First-principles data

InAlO3 (P63/mmc), -1.5% biaxial strain in the (0001) plane; PBE; conduction-band effective mass: 0.28 mₑ
Sn2BiTaO6 (Pmm2); r²SCAN; conduction-band effective mass: 0.63 mₑ